Calculated properties

surface-fluorinated monoclinic ZrO<sub>2</sub>(-111) (F coverage: 18.0 atoms/nm²), reaction Zr* + 4 F* + 2 HBr(g) → Zr vacancy + ZrF2Br2(g) + 2 HF(g) at a top Zr atom (originally bonded to 6 F; already out on the surface, 6.4 Å from its lattice site), 1.33 nm² supercell with the surface rebuilt; r2SCAN+rVV10 (remark: this method missed its lab check on which materials etch; the surface has many rebuilt forms, and lower ones may exist; the surface is metastable, as it has a lower form); total reaction energy per atom removed 2.89 eV
α-AlF<sub>3</sub> (11-20) surface, reaction Al* + 3 F* + 2 HBr(g) → Al vacancy + AlFBr2(g) + 2 HF(g) at a top Al atom (originally bonded to 5 F), surface area of 1.39 nm² per cell; r2SCAN+rVV10 (remark: this method missed its lab check on which materials etch); total reaction energy per atom removed 4.72 eV
SnF4(001), reaction Sn* + 4 F* + CO(g) → Sn vacancy + SnF4(CO)(g) at a top Sn atom (originally bonded to 6 F), 1.65 nm² cell; ωB97M-V//r2SCAN+rVV10 (remark: not checked against measurements); total reaction energy per atom removed 4.03 eV